r2SCAN with HSE06's shift run on a-Ag5Ge15Se56Si24 (remark: a learned potential made the glass; this method failed a lab check: Tauc gap, between like materials) finished: calculated optical band gap (Tauc) = 1.55 eV
r2SCAN with HSE06's shift run on a-La0.59Nb0.41O1.91 (remark: a learned potential made the glass) finished: calculated optical band gap (Tauc) = 4.72 eV, n (λ = 633 nm) = 2.080
r2SCAN with HSE06's shift run on amorphous La86Al14 oxide (remark: a learned potential made the glass) finished: calculated optical band gap (Tauc) = 4.98 eV, n (λ = 633 nm) = 2.048
r2SCAN run on a-Ge27Se56Te17 (remark: a learned potential made the glass) finished: dielectric constant κ (static) = 10.0
r2SCAN+rVV10 run on a-In0.53Sn0.34Ga0.13O1.67 (remark: a learned potential made the glass) finished: dens. = 6.566 g/cm3, E = 109 GPa, ⟨CN_cation⟩ = 5.61, mean bond distance = 2.100 Å, formation energy per atom = -1.80 eV atom⁻¹
r2SCAN run on a-Zr0.6Al0.4O1.8 (remark: a learned potential made the glass) finished: dielectric constant κ (static) = 18.9
r2SCAN+rVV10 run on a-La0.5Al0.37Ga0.13O1.5 (remark: a learned potential made the glass) finished: dens. = 5.095 g/cm3, E = 80.7 GPa, ⟨CN_cation⟩ = 5.46, mean bond distance = 2.229 Å, formation energy per atom = -3.34 eV atom⁻¹
r2SCAN with HSE06's shift run on a-Al0.37Nb0.34Hf0.29O1.985 (remark: a learned potential made the glass) finished: calculated optical band gap (Tauc) = 4.50 eV, n (λ = 633 nm) = 1.971
r2SCAN run on a-Hf0.54Zr0.27Y0.1Si0.09O1.95 (remark: a learned potential made the glass) finished: dielectric constant κ (static) = 18.6
r2SCAN with HSE06's shift run on a-Ti0.49Ge0.15Te0.36O2 (remark: a learned potential made the glass) finished: calculated optical band gap (Tauc) = 3.75 eV, n (λ = 633 nm) = 2.186
r2SCAN+rVV10 run on a-Ge21Sb11Se68 (remark: a learned potential made the glass) finished: dens. = 4.431 g/cm3, E = 15.2 GPa, average atomic coordination = 2.54, mean bond distance = 2.443 Å, formation energy per atom = -0.181 eV atom⁻¹
r2SCAN+rVV10 run on a-Hf0.65Ta0.35O2.175 (remark: a learned potential made the glass) finished: dens. = 8.997 g/cm3, E = 134 GPa, ⟨CN_cation⟩ = 6.25, mean bond distance = 2.069 Å, formation energy per atom = -3.47 eV atom⁻¹
r2SCAN run on a-As8Ge20S72 (remark: a learned potential made the glass) finished: dielectric constant κ (static) = 5.75
r2SCAN with HSE06's shift run on a-Ge17In12Te71 (remark: a learned potential made the glass; this method failed a lab check: Tauc gap, between like materials) finished: calculated optical band gap (Tauc) = 0.698 eV
r2SCAN run on a-Al0.36Si0.29Ge0.25Li0.1O1.67 (remark: a learned potential made the glass) finished: dielectric constant κ (static) = 6.15
a learned potential run on a-Mg0.5Si0.36Sr0.14O1.36 finished: dens. = 3.076 g/cm3, atomic number density = 77.66 atoms/nm³, ⟨CN_cation⟩ = 4.878